BiGaO2S (P4mm), Te substituting for S, 1 in 6 / DFT-PBEsol / substitution energy 1.60 eV
intermetallic Mo6IrCu (No. 200), Li incorporated on the Cu sublattice, 1-in-4 replacement / DFT-HSE06 / substitution energy 0.47 eV
post-perovskite magnesium metagermanate, Mo incorporated on the Mg sublattice, 1-in-6 replacement / r2SCAN+D3(BJ)-ATM / substitution energy 6.24 eV
trigonal GST147, Al incorporated on the Sb sublattice (site 2 of 2), 1-in-16 replacement / MACE-MPA-0 (machine-learned potential) (remark: doubtful: it includes the strain energy of another functional's geometry) / substitution energy -0.41 eV
Mo2SSe2Te, O incorporated on the S sublattice in a sheet, 1-in-6 replacement / DFT-HSE06 (remark: doubtful: it includes the strain energy of another functional's geometry) / substitution energy -0.99 eV
intermetallic BaAuZn2Ga (No. 107), Eu incorporated on the Ba sublattice, 1-in-5 replacement / MACE-MPA-0 (machine-learned potential) / substitution energy -0.06 eV
copper chromium gallium oxide Cu2CrGaO4 (No. 12), Co incorporated on the Cu sublattice, 1-in-8 replacement / DFT-PBEsol / substitution energy 1.14 eV
intermetallic VFe6Ga (No. 123), Al incorporated on the Ga sublattice, 1-in-4 replacement / DFT-PBEsol (remark: doubtful) / substitution energy -0.38 eV
WO3 (tungstic oxide) (No. 113), Zn incorporated on the W sublattice, 1-in-8 replacement / DFT-PBEsol (remark: doubtful: the cell isn't fully relaxed) / substitution energy 10.89 eV
rocksalt hafnium mononitride (No. 225), Pd incorporated on the Hf sublattice, 1-in-16 replacement / r2SCAN+SOC (remark: doubtful: it includes the strain energy of another functional's geometry) / substitution energy 3.89 eV
intermetallic Ta2CrCo3 (No. 166), Ni incorporated on the Co sublattice, 1-in-12 replacement / mBEEF (remark: doubtful: it includes the strain energy of another functional's geometry) / substitution energy 0.05 eV
potassium platinum hydride K3PtH5 (No. 127), Li incorporated on the Pt sublattice, 1-in-4 replacement / DFT-PBEsol / substitution energy 3.31 eV
intermetallic Pt9CuSn2 (No. 123), Au incorporated on the Pt sublattice (site 4 of 4), 1-in-18 replacement / DFT-r2SCAN / substitution energy 0.31 eV
intermetallic ScRhGaAl4 (No. 123), In incorporated on the Al sublattice, 1-in-16 replacement / PET-MAD-S 1.6 (machine-learned potential) / substitution energy 0.67 eV
calcium magnesium scandium oxide CaMgSc4O8 (No. 160), Bi incorporated on the Ca sublattice, 1-in-4 replacement / r2SCAN+rVV10 / substitution energy 7.56 eV
hexagonal hafnium diboride, Cu incorporated on the Hf sublattice, 1-in-8 replacement / DFT-HSE06 (remark: doubtful: it includes the strain energy of another functional's geometry) / substitution energy 5.31 eV
Sc4PtCu2Ga (R-3m), Y substituting for Sc (14-fold site), 1 in 16 / DFT-PBEsol / substitution energy 0.24 eV
intermetallic NiAl8 (No. 139), Si incorporated on the Al sublattice (next to 11 Al and 1 Ni), 1-in-24 replacement / DFT-r2SCAN (remark: doubtful) / substitution energy 0.45 eV
TaVPd6 (P4/mmm), Hf substituting for Ta, 1 in 4 / DFT-PBEsol / substitution energy -1.66 eV
melilite-type Ca2CoSi2O7, Na incorporated on the Ca sublattice, 1-in-8 replacement / DFT-PBEsol / substitution energy 2.55 eV
intermetallic WMoNi2 (No. 123), Zr incorporated on the W sublattice, 1-in-8 replacement / DFT-PBEsol / substitution energy -0.81 eV
Hf3ZrC2N2 (No. 160), Si incorporated on the C sublattice (next to 3 Hf and 3 Zr), 1-in-8 replacement / DFT-r2SCAN / substitution energy 4.19 eV
ZrSn3S6Te2 (No. 8), Br incorporated on the S sublattice (site 2 of 4), 1-in-12 replacement / DFT (LDA) / substitution energy -0.65 eV
copper zinc tin oxide Cu2ZnSnO4 (No. 12), Ga incorporated on the Zn sublattice, 1-in-4 replacement / WC (remark: doubtful: it includes the strain energy of another functional's geometry) / substitution energy -0.31 eV
A-type yttrium(III) oxide (No. 164), Rh incorporated on the Y sublattice, 1-in-12 replacement / SevenNet-0 (machine-learned potential) / substitution energy 7.99 eV
MgZn5SeTe5 (No. 1), Hg incorporated on the Zn sublattice (site 1 of 5), 1-in-10 replacement / optPBE-vdW (remark: doubtful: it includes the strain energy of another functional's geometry) / substitution energy 0.96 eV
Mo3Ni (Pm-3n), Pb substituting for Mo, 1 in 24 / r2SCAN+SOC / substitution energy 2.11 eV
Mg2Ga5 (I4/mmm), In substituting for Mg, 1 in 12 / DFT (LDA) (remark: doubtful: it includes the strain energy of another functional's geometry) / substitution energy 0.83 eV
Mo2S3Se (No. 160), As incorporated on the Se sublattice (site 1 of 2), 1-in-6 replacement / rVV10 (remark: doubtful: it relaxed to a cell whose proportions differ from the given one's by over 8%) / substitution energy 1.34 eV
intermetallic TiMnCoPt (No. 216), Nb incorporated on the Ti sublattice, 1-in-8 replacement / optPBE-vdW (remark: doubtful: it includes the strain energy of another functional's geometry) / substitution energy 0.99 eV
Nb2Ir2GaBi (Fdd2), Os substituting for Ir, 1 in 8 / r2SCAN+rVV10 (remark: doubtful: it includes the strain energy of another functional's geometry) / substitution energy 1.63 eV
antiperovskite Sr3SnO (Pm-3m), Lu substituting for Sr, 1 in 24 / DFT (LDA) (remark: doubtful: it includes the strain energy of another functional's geometry) / substitution energy 0.63 eV